- reaction Ru(EtCp)(dmpd)* → Ru(cyclo[C(CHCH3)CHCHCHCH])(dmpd)* + H* on Ru(0001) precovered with 0.6 (EtCp) per nm², 1.59 nm² cell, dmpd: 2,4-dimethylpentadienyl: optB88-vdW//rev-vdW-DF2 (remark: the same calculation in rev-vdW-DF2 missed its lab check on clean surfaces' barriers; any barrier to entering the layer is left out) energy of the transition state relative to the gas-phase reactant -0.82 eV
- HCOOH* dissociation to CHOH* + O* on Br/Mo(110) with 5.3 Br atoms/nm², supercell area of 1.12 nm²: RPBE//rev-vdW-DF2 (remark: the barrier may be too high, as the path starts above the reactants' lowest state; any barrier to entering the layer is left out) energy of the transition state relative to the gas-phase reactant 0.45 eV
- reaction Rh(acac)3* → Rh(CH3C(O)CHC(CH2)O)(acac)2* + H* on Rh(111) precovered with 3.8 CO per nm², 1.57 nm² cell, acac: acetylacetonate: RPBE//rev-vdW-DF2 (remark: the barrier may be too high, as the path starts above the reactants' lowest state; any barrier to entering the layer is left out) energy of the transition state relative to the gas-phase reactant 1.80 eV